DFT results

With HSE06, we obtain for orthorhombic Ca2SnSe4 (#62) a theoretical band gap of 2.67 eV.

Calculations on tetragonal DyMn2Ge2 (#139) with r²SCAN yield an average volume per atom of 18.0 Å^3/atom.

With r²SCAN, we obtain for the (112) surface of La3Rh7As4 (C2/m) a surface energy γ of 1.08 J/m².

Calculations on a neutral S vacancy in perovskite BaZrS3 (Pnma) (S-rich) with r²SCAN+rVV10 yield a ΔEf of 3.27 eV.

Calculations on orthorhombic Te2SO7 (#31) with r²SCAN+D4 yield a formation enthalpy of -1.25 eV per atom.

Calculations on the (10-11) surface of Ca2Pd3Cu (R-3m) with r²SCAN yield a WF of 2.89 eV.

With r²SCAN, we obtain for the (02-21) surface of Sr3Ga2O6 (R-3c) a surface energy γ of 1.03 J/m².

With r²SCAN, we obtain for the (411) surface of tetragonal Ca8Y (#139) a WF of 2.89 eV.